ZrBe2 (space group #191) by r2SCAN → density 4.43 g/cm³, energy above competing phases 23 meV/atom, cohesive energy 4.62 eV/atom, states at Fermi level 0.56 per eV per atom; vs measured: density = 4.429 g/cm³ (X-ray density)
ZrNbTe4 (space group #12) by rev-vdW-DF2 → density 6.90 g/cm³, energy above competing phases 42 meV/atom, states at Fermi level 0.59 per eV per atom
Pr2CuFeO6 (space group #14) by r2SCAN+U → density 7.04 g/cm³, energy above competing phases 1 meV/atom
CaV3O8 (space group #2) by r2SCAN+U → density 3.54 g/cm³, energy above competing phases 16 meV/atom
MoCr3 (space group #63) by r2SCAN → density 7.74 g/cm³, energy above competing phases 103 meV/atom, cohesive energy 3.90 eV/atom, states at Fermi level 0.22 per eV per atom
Cs2Tb6N2Te7 (space group C2/m) by r2SCAN+rVV10 → density 6.40 g/cm³, energy above competing phases -8 meV/atom
europium thiosilicate (space group #11) by r2SCAN → density 4.63 g/cm³, energy above competing phases -26 meV/atom, cohesive energy 4.75 eV/atom; vs measured: density = 4.563 g/cm³ (monoclinic, 100 K, calculated from X-ray cell)
Sc3Te4 (space group #139) by r2SCAN → density 5.39 g/cm³, energy above competing phases 80 meV/atom, cohesive energy 4.39 eV/atom, states at Fermi level 0.36 per eV per atom